DFT results

beta-N<sub>4</sub>Si<sub>3</sub>, Hf<sub>Si</sub> center, overall spin moment 1 μB when the defect charge is -1, 0 μB when it is -2
functional: r2SCAN
remark: this method missed its lab check
ε(-/2-) − E<sub>v</sub>: 4.44 eV
E<sub>c</sub> − ε(-/2-): 0.55 eV

zirconium oxide ZrO<sub>2</sub> (space group P4<sub>2</sub>/nmc, tetragonal), Cr<sub>i</sub> center
functional: HSE06
remark: a lower state may be missing; less sure for a partly filled d or f shell; the host's gap may be too narrow; this method missed its lab check
ε(3+/2+) − E<sub>v</sub>: 3.89 eV
E<sub>c</sub> − ε(3+/2+): 1.84 eV
ε(2+/+) − E<sub>v</sub>: 4.23 eV
E<sub>c</sub> − ε(2+/+): 1.50 eV
ε(+/0) − E<sub>v</sub>: 5.06 eV
E<sub>c</sub> − ε(+/0): 0.67 eV

ordered Hf<sub>0.5</sub>Zr<sub>0.5</sub>O<sub>2</sub> (space group Cmmm, orthorhombic), Fe<sub>Hf</sub> center
functional: r2SCAN with HSE06 band edges
remark: less sure for a partly filled d or f shell; a charge may not be stable; the carriers may be the host's own; the host's gap may be too narrow; this method missed its lab check
ε(2-/3-) − E<sub>v</sub>: 5.14 eV
E<sub>c</sub> − ε(2-/3-): 0.16 eV

rutile TiO2 (space group P42/mnm), H on O's site
functional: DD-RSH-CAM
remark: this method missed its lab check
ε(+/0) − E<sub>v</sub>: 3.32 eV
E<sub>c</sub> − ε(+/0): 0.76 eV
experimental value: TiO2 (phase not stated): defect level below the conduction band = 20 meV (for H, shallow donor)

O interstitial in amorphous In-Ga-Zn-O (In:Ga:Zn = 1:1:2), site with a peroxide configuration at q = 0, O–Ga = 1.93 Å and O–In = 2.19 Å on one O, O–In = 2.07 Å and O–Zn = 2.20 Å on the other
functional: r2SCAN
remark: a learned potential made the glass; not checked against measurements, and a related check on crystals missed; one site in one model
ε(0/2-) − E<sub>v</sub>: 0.60 eV

indium substituting for germanium in a free-standing black-phosphorus-like puckered GeSe monolayer
functional: dielectric-dependent range-separated hybrid r2SCAN
remark: such values missed their lab check
ε(+/0) − E<sub>v</sub>: 0.74 eV
E<sub>c</sub> − ε(+/0): 1.92 eV
vacuum-aligned ε(+1/0): -4.78 eV
ε(0/-) − E<sub>v</sub>: 1.23 eV
E<sub>c</sub> − ε(0/-): 1.43 eV
vacuum-aligned ε(0/-1): -4.29 eV

hexagonal La<sub>2</sub>O<sub>3</sub>, Ru<sub>La</sub> center
functional: G0W0 from r2SCAN + r2SCAN relaxation energies
remark: less sure for a partly filled d or f shell; r2SCAN misplaces the host's 4f levels; the host's gap may be too narrow; not converged with the cell's size; not checked against measurements
ε(2-/3-) − E<sub>v</sub>: 4.27 eV

wurtzite GaN (space group P63mc), interstitial K
functional: DD-RSH-CAM + a hydrogenic model with r2SCAN's band mass
remark: a lower state may be missing; this method missed its lab check
ε(+/0) − E<sub>v</sub>: 3.61 eV
E<sub>c</sub> − ε(+/0): 0.03 eV